| Crystal | Symmetry | System | Method | Result |
|---|---|---|---|---|
| monoclinic ordered In$_{0.25}$Al$_{0.75}$As$_{0.25}$Sb$_{0.75}$ | Cm, No. 8 | at 3 GPa | PBE0-1/3 | theoretical minimum direct band gap 2.213 eV |
| tetragonal AlO | I4/mmm, No. 139 | - | r²SCAN | cell volume per atom 12.7 Å^3/atom |
| triclinic SrCuAgSiSSe$_{3}$ | P1, No. 1 | - | PBEsol | lowest zone-center optical phonon frequency (negative if imaginary) 22.40 cm-1 |
| tetragonal Ca$_{2}$ZnPtN | P4/mmm, No. 123 | - | PET-OMat-S (machine-learned potential) | cell volume per atom 18.6 Å^3/atom |